{"formula": "triclinic C14H16Ag2N6O8", "sg": "P-1, No. 2", "case": "at 4 GPa", "xc": "HSE06+D3(BJ)", "lowest zone-center optical phonon frequency (negative if imaginary) [cm^-1]": 46.00}
{"formula": "tetragonal Fe2NbTa4Ti", "sg": "P4/mmm, No. 123", "xc": "DFT-PBEsol", "remark": "doubtful", "MAE (positive for easy axis) [meV per atom]": -0.040, "uniaxial magnetocrystalline anisotropy constant K_u (positive for easy axis) [MJ/m³]": -0.411}
{"formula": "tetragonal ordered ZnSe0.2Te0.8", "sg": "I-4m2, No. 119", "xc": "DFT-r2SCAN", "elastic constant C13 [GPa]": 41.14, "elastic constant C33 [GPa]": 73.64, "elastic constant C44 [GPa]": 34.63, "VRH Poisson's ratio": 0.287, "polycrystalline longitudinal sound velocity [km s⁻¹]": 3.952, "polycrystalline transverse sound velocity [km s⁻¹]": 2.159}
{"formula": "orthorhombic CdClCs2I3", "sg": "Immm, No. 71", "xc": "DFT-HSE06", "effective mass of electrons [m_0]": 0.44}